zinc-blende SiC, vanadium atom occupying a Si lattice site, in its lowest form at each charge / r2SCAN meta-GGA (remark: not checked against measurements) / relaxation volume (charge 0) 3.8 Å³ / slope of the formation energy with tensile biaxial strain in the (001) plane (charge 0, minimum over orientations) -86 meV/% / slope of the formation energy with tensile biaxial strain in the (001) plane (charge 0, maximum over orientations) -45 meV/% / slope of the formation energy with tensile strain under uniaxial stress along [110] (charge 0, minimum over orientations) -46 meV/% / slope of the formation energy with tensile strain under uniaxial stress along [110] (charge 0, maximum over orientations) -24 meV/%
PtAl2 (Fm-3m), interstitial Br, most stable site, Br takes a site of Pt and pushes that atom out, Br next to 8 Al and 1 Pt, host Pt displaced off the lattice sites / r2SCAN meta-GGA (remark: rough, from a coarse k-mesh) / relaxation volume 22.3 Å³
VN (P6̄m2), chlorine trapped by the nitrogen vacancy, Cl next to 6 V and 8 N / r2SCAN meta-GGA (remark: rough, from a coarse k-mesh) / relaxation volume 8.7 Å³
alpha-Al₂O₃, Zr–Y complex (Zr_Al–Y_Al), in its lowest form at each charge / DD-r²SCAN (remark: not checked against measurements) / relaxation volume (charge -1, Fermi level at the valence band top) 29.1 Å³ / relaxation volume (charge -1, Fermi level at the conduction band bottom) 21.0 Å³